Calculated properties

(11-20)-oriented Pb2 Se1 Te1 surface (space group R-3m, rhombohedral), 4.4 Å film | PBE (remark: doubtful: it includes the strain energy of another functional's geometry) | surface energy 0.16 J/m2
HfO2 (space group P42/nmc), (100) surface, 10.8 Å film | LDA | ionization potential 6.20 eV
(10-10)-oriented Cs1 Ta1 Te3 surface (space group P6<sub>3</sub>/mmc, hexagonal), 13.8 Å film | PBEsol | work function 3.75 eV
Al3 As2 Sb1 (space group P3m1, trigonal), Te-on-As substitution (Te<sub>As</sub>) (site 1 of 2), 1 in 8 | PET-OMat-S+D3(BJ) (machine-learned potential) | substitution energy 0.59 eV
stannite Cu<sub>2</sub>HgGeS<sub>4</sub> (space group I-42m, tetragonal), Ag-on-Cu substitution (Ag<sub>Cu</sub>), 1 in 8 | PBEsol | lattice constant a 5.493 Å | lattice constant c 10.52 Å | mean distance from the doped site to its 4 nearest neighbours 2.460 Å | change in volume per atom 1.684 %
SiGeO4 (space group C2221) | PET-OMAD-S (machine-learned potential) | volume 14.6 Å³/atom
Co2Ni2HfZrSi4 (space group C222) | PBE (remark: doubtful: it includes the strain energy of another functional's geometry) | formation energy -0.74 eV/atom
YAl2N3 (space group P-3m1), Pb substituting for Al, 1 in 8 | WC (remark: doubtful: it includes the strain energy of another functional's geometry) | substitution energy 6.16 eV